1. tetragonal ordered CaSe0.8Te0.2 [I4/m], (001)-plane biaxial strain: -3%: PET-OMAD-S+D3(BJ) (machine-learned potential) volume 23.9 Å³ per atom
2. orthorhombic MgCdZnO3 [Imm2]: PBEsol (remark: without LO-TO splitting) highest-frequency Γ mode without LO–TO splitting 547 cm-1
3. tetragonal Mg4Zn3O7 [I4/mmm]: PBEsol formation enthalpy -2.21 eV atom⁻¹
4. hexagonal ordered Zr0.5Ti0.5B2 [P6/mmm]: r2SCAN+rVV10 calculated energy band gap 0.00 eV